{"compound": "Rh2Al2Ge", "space_group": "P-3m1", "method": "HSE06 hybrid DFT", "calculated bandgap [eV]": 0.0}
{"compound": "Mn2WTa3", "space_group": "P4/mmm", "method": "r2SCAN+rVV10", "calculated bandgap [eV]": 0.0}
{"compound": "ilmenite TiCoO3", "method": "r2SCAN meta-GGA", "calculated bandgap [eV]": 1.0, "measured": "band gap = 2.25 eV"}
{"compound": "Y3Ni2CuAl3", "system": "(10-10) film, about 12 Å thick (on the ordered crystal's own axes), with Sc for the outermost Y", "method": "r2SCAN meta-GGA", "calculated bandgap [eV]": 0.0}
{"compound": "Zn2Ag3Mg3", "space_group": "Immm", "system": "(100) surface plane, 5.0 Å thick film", "method": "HSEsol", "calculated bandgap [eV]": 0.0}
{"compound": "LaBiO4", "space_group": "C2/c", "system": "(001) surface, 4.1 Å film", "method": "HSE06 hybrid DFT", "calculated bandgap [eV]": 2.6}
{"compound": "CdLiBO3", "space_group": "P-1", "system": "(110) surface plane, 13.1 Å thick film", "method": "HSEsol", "calculated bandgap [eV]": 3.9}
{"compound": "SnW2Te2S2Se2", "space_group": "P1", "method": "rev-vdW-DF2", "calculated bandgap [eV]": 0.0}